Task: estimate the LAK result for rock-salt TiN (Fm-3m) (+2% biaxial strain in the (110) plane, other dimensions held).
Answer: density of states within about 0.2 eV of the Fermi energy 0.417 states/eV per atom and average Fermi velocity 7.177 10⁵ m/s